Computed values

Crystal & System & Method & Remark & Result \\
\hline
amorphous GaZnO_x (Ga/Zn = 5/1) & O atom (bonded to 3 Ga at 1.83 to 1.95 Å), no defects, quench #6 & r²SCAN & such values missed their lab check; a learned potential made the glass & nuclear quadrupole coupling constant C_Q of ¹⁷O 5.39 MHz; electric field gradient asymmetry parameter 0.41 \\
amorphous 2:1:3 indium-gallium-zinc oxide & O atom (bonded to 3 In and 1 Zn at 2.01 to 2.27 Å), no defects, quench #6 & r²SCAN & such values missed their lab check; a learned potential made the glass & nuclear quadrupole coupling constant C_Q of ¹⁷O 2.61 MHz; electric field gradient asymmetry parameter 0.33 \\
amorphous In-Ga-Zn oxide (In:Ga:Zn = 1:2:1) & O atom (bonded to 1 In and 2 Ga at 1.85 to 2.08 Å), defect-free, quenched sample 5 & r²SCAN & such values missed their lab check; a learned potential made the glass & nuclear quadrupole coupling constant C_Q of ¹⁷O 6.37 MHz; electric field gradient asymmetry parameter 0.53 \\
amorphous InGaO_x (In/Ga = 2/1) & O atom (bonded to 1 In and 2 Ga at 1.88 to 2.11 Å), no defects, quench #3 & HSE06 on r2SCAN geometries & such values missed their lab check; a learned potential made the glass & nuclear quadrupole coupling constant C_Q of ¹⁷O 4.69 MHz \\
amorphous InZnO_x (In/Zn = 1/5) & O atom (bonded to 1 In and 3 Zn; 3.56 Å from the defect) at an O vacancy (charge +2; the missing O was bonded to 3 In and 1 Zn; nearest metals In at 2.3 Å, In at 2.4 Å, In at 2.7 Å, Zn at 2.8 Å and Zn at 3.2 Å) & LAK on r2SCAN geometries & such values missed their lab check; a learned potential made the glass; the sign means little, as η is near 1 & nuclear quadrupole coupling constant C_Q of ¹⁷O -2.33 MHz \\
amorphous 5:1:6 indium-gallium-zinc oxide & O atom (bonded to 1 In and 3 Zn; 3.69 Å from the defect) at an O vacancy with one H 2.5 Å away (charge -1; as H on metal; the missing O was bonded to 2 In and 2 Zn; the metals nearest to the vacant site are In at 1.6 Å, In at 1.9 Å, In at 2.5 Å, Zn at 2.5 Å and Zn at 2.8 Å) & HSE06 on r2SCAN geometries & such values missed their lab check; a learned potential made the glass; it may ionize in a larger cell; metals trap two of the electrons, and in HSE06 such forms are almost never as stable as charge +1; includes a lasting rearrangement of the glass; the sign means little, as η is near 1 & nuclear quadrupole coupling constant C_Q of ¹⁷O 2.00 MHz \\
amorphous 1:4:1 indium-gallium-zinc oxide & O atom (bonded to 3 In and 1 Ga; 2.68 Å from the defect) at an O vacancy (charge 0; the missing O was bonded to 3 In and 1 Ga; nearest metals Ga at 1.6 Å, In at 1.8 Å, In at 2.6 Å, In at 2.7 Å and Ga at 3.2 Å) & r²SCAN & such values missed their lab check; a learned potential made the glass & nuclear quadrupole coupling constant C_Q of ¹⁷O 1.56 MHz; electric field gradient asymmetry parameter 0.88 \\
amorphous 2:3:1 indium-gallium-zinc oxide & O atom (bonded to 1 In, 1 Ga and 1 Zn; 3.14 Å from the defect) at an O vacancy (charge +2; the missing O was bonded to 1 In and 2 Ga; nearest metals In at 1.9 Å, Ga at 2.5 Å, Ga at 2.6 Å, Ga at 3.0 Å and Ga at 3.3 Å) & r²SCAN & such values missed their lab check; a learned potential made the glass & nuclear quadrupole coupling constant C_Q of ¹⁷O -2.18 MHz; electric field gradient asymmetry parameter 0.65 \\
amorphous 4:1:1 indium-gallium-zinc oxide & O atom (bonded to 1 In and 3 Zn; 3.14 Å from the defect) at interstitial H (charge +1; as a hydroxyl; nearest metals Zn at 2.5 Å, In at 2.6 Å, In at 2.6 Å, In at 3.3 Å and Zn at 3.4 Å) & r²SCAN & such values missed their lab check; a learned potential made the glass & nuclear quadrupole coupling constant C_Q of ¹⁷O 1.79 MHz; electric field gradient asymmetry parameter 0.31 \\
a-InGaZnO4 obtained at a quenching rate of 270 K ps⁻¹ & O atom (bonded to 1 In, 1 Ga and 2 Zn; 3.18 Å from the defect) at an O vacancy with one H 4.6 Å away (charge +1; as H on metal; the missing O was bonded to 1 In and 3 Zn; the metals nearest to the vacant site are Zn at 1.9 Å, Zn at 2.3 Å, In at 2.6 Å, Zn at 2.9 Å and Ga at 3.2 Å) & LAK on r2SCAN geometries & such values missed their lab check; a learned potential made the glass; includes a lasting rearrangement of the glass & nuclear quadrupole coupling constant C_Q of ¹⁷O 2.49 MHz \\
amorphous 3:2:1 indium-gallium-zinc oxide & O atom (bonded to 2 In, 1 Ga and 1 Zn; 3.77 Å from the defect) at an O vacancy holding two H (charge +2; as one H on metal and a hydroxyl; the missing O was bonded to 2 In and 1 Ga; nearest metals In at 2.0 Å, In at 2.1 Å, Ga at 2.8 Å, Ga at 3.0 Å and Ga at 3.4 Å) & r²SCAN & such values missed their lab check; a learned potential made the glass & nuclear quadrupole coupling constant C_Q of ¹⁷O -2.52 MHz; electric field gradient asymmetry parameter 0.31 \\
amorphous 1:3:6 indium-gallium-zinc oxide & O atom (bonded to 2 Ga and 1 Zn; 1.95 Å from the defect) at an O vacancy holding two H (charge +2; as one H on metal and a hydroxyl; the missing O was bonded to 2 Ga and 1 Zn; nearest metals Ga at 1.8 Å, Ga at 1.9 Å, Zn at 2.6 Å, Zn at 3.2 Å and Ga at 3.4 Å) & r²SCAN & such values missed their lab check; a learned potential made the glass & nuclear quadrupole coupling constant C_Q of ¹⁷O 3.52 MHz; electric field gradient asymmetry parameter 0.36 \\
amorphous InGaO_x (In/Ga = 1/1) & O atom (bonded to 2 In and 1 Ga; 2.72 Å from the defect) at an O vacancy (charge 0; the missing O was bonded to 3 Ga; nearest metals Ga at 1.5 Å, Ga at 1.6 Å, Ga at 2.4 Å, In at 3.4 Å and Ga at 3.4 Å) & r²SCAN & such values missed their lab check; a learned potential made the glass & nuclear quadrupole coupling constant C_Q of ¹⁷O 5.99 MHz; electric field gradient asymmetry parameter 0.07 \\
amorphous 1:1:4 indium-gallium-zinc oxide & O atom (bonded to 2 In and 1 Zn; to 2 In and 2 Zn without the defect; 3.05 Å from the defect) at interstitial H (charge -1; as a hydroxyl; nearest metals Zn at 2.5 Å, Zn at 2.5 Å, In at 2.7 Å, Zn at 2.7 Å and Zn at 2.8 Å) & HSE06 on r2SCAN geometries & such values missed their lab check; a learned potential made the glass; metals trap two of the electrons, and in HSE06 such forms are almost never as stable as charge +1; includes a lasting rearrangement of the glass & nuclear quadrupole coupling constant C_Q of ¹⁷O 5.22 MHz \\
amorphous In-Ga-Zn oxide (In:Ga:Zn = 10:1:1) & O atom (bonded to 3 In at 2.03 to 2.16 Å), defect-free, quenched sample 6 & HSE06 on r2SCAN geometries & such values missed their lab check; a learned potential made the glass & nuclear quadrupole coupling constant C_Q of ¹⁷O 4.41 MHz \\
amorphous GaZnO_x (Ga/Zn = 1/2) & O atom (bonded to 2 Ga and 1 Zn; 2.75 Å from the defect) at an O vacancy holding one H (charge -1; as H on metal; the missing O was bonded to 2 Ga and 1 Zn; nearest metals Zn at 1.8 Å, Ga at 1.9 Å, Ga at 2.1 Å, Zn at 2.7 Å and Ga at 3.4 Å) & HSE06 on r2SCAN geometries & such values missed their lab check; a learned potential made the glass; metals trap two of the electrons, and in HSE06 such forms are almost never as stable as charge +1 & nuclear quadrupole coupling constant C_Q of ¹⁷O 4.90 MHz \\
Ga2O3 in the amorphous state & O atom (bonded to 3 Ga; 3.90 Å from the defect) at an O vacancy (charge +2; the missing O was bonded to 3 Ga; nearest metals Ga at 1.6 Å, Ga at 2.0 Å, Ga at 2.1 Å, Ga at 3.6 Å and Ga at 3.6 Å) & LAK on r2SCAN geometries & such values missed their lab check; a learned potential made the glass; includes a lasting rearrangement of the glass & nuclear quadrupole coupling constant C_Q of ¹⁷O 2.67 MHz \\
amorphous In-Zn oxide (In:Zn = 2:1) & O atom (bonded to 2 In and 2 Zn; 2.73 Å from the defect) at interstitial H (charge +1; as a hydroxyl; nearest metals In at 2.6 Å, In at 2.7 Å, In at 2.8 Å, In at 2.9 Å and In at 3.0 Å) & LAK on r2SCAN geometries & such values missed their lab check; a learned potential made the glass & nuclear quadrupole coupling constant C_Q of ¹⁷O -1.93 MHz \\
amorphous InZnO_x (In/Zn = 5/1) & O atom (bonded to 3 In and 1 Zn at 2.02 to 2.20 Å), no defects, quench #5 & HSE06 on r2SCAN geometries & such values missed their lab check; a learned potential made the glass; the sign means little, as η is near 1 & nuclear quadrupole coupling constant C_Q of ¹⁷O -1.54 MHz \\
amorphous InGaO_x (In/Ga = 3/1) & O atom (bonded to 2 In and 1 Ga; to 3 In and 1 Ga without the defect; 3.07 Å from the defect) at an O vacancy with one H 3.7 Å away (charge -1; as H on metal; the missing O was bonded to 2 In and 1 Ga; the metals nearest to the vacant site are In at 2.0 Å, In at 2.0 Å, In at 3.4 Å, In at 3.4 Å and In at 3.5 Å) & HSE06 on r2SCAN geometries & such values missed their lab check; a learned potential made the glass; metals trap two of the electrons, and in HSE06 such forms are almost never as stable as charge +1 & nuclear quadrupole coupling constant C_Q of ¹⁷O 4.43 MHz \\
amorphous GaZnO_x (Ga/Zn = 1/5) & O atom (bonded to 4 Zn; 3.15 Å from the defect) at interstitial H (charge -1; as H on metal; nearest metals Zn at 1.6 Å, Zn at 1.7 Å, Zn at 3.1 Å, Zn at 3.5 Å and Ga at 3.5 Å) & HSE06 on r2SCAN geometries & such values missed their lab check; a learned potential made the glass; usually not the lowest form at this charge; includes a lasting rearrangement of the glass & nuclear quadrupole coupling constant C_Q of ¹⁷O -2.71 MHz \\
amorphous 1:1:2 indium-gallium-zinc oxide & O atom (bonded to 2 In and 2 Zn at 1.90 to 2.20 Å), no defects, quench #7 & HSE06 on r2SCAN geometries & such values missed their lab check; a learned potential made the glass & nuclear quadrupole coupling constant C_Q of ¹⁷O -1.80 MHz \\
amorphous 4:2:3 indium-gallium-zinc oxide & O atom (bonded to 1 In, 1 Ga and 1 Zn; 2.69 Å from the defect) at interstitial H (charge -1; as H on metal; nearest metals Zn at 1.6 Å, In at 2.0 Å, Zn at 2.7 Å, Zn at 2.8 Å and Zn at 3.1 Å) & HSE06 on r2SCAN geometries & such values missed their lab check; a learned potential made the glass; usually not the lowest form at this charge; includes a lasting rearrangement of the glass; the sign means little, as η is near 1 & nuclear quadrupole coupling constant C_Q of ¹⁷O 4.68 MHz \\
amorphous 3:1:1 indium-gallium-zinc oxide & O atom (bonded to 3 In and 1 Ga; 3.91 Å from the defect) at an O vacancy holding one H (charge +1; as H on metal; the missing O was bonded to 4 In; nearest metals In at 2.1 Å, In at 2.2 Å, In at 2.6 Å, In at 2.6 Å and In at 3.7 Å) & LAK on r2SCAN geometries & such values missed their lab check; a learned potential made the glass & nuclear quadrupole coupling constant C_Q of ¹⁷O 1.91 MHz \\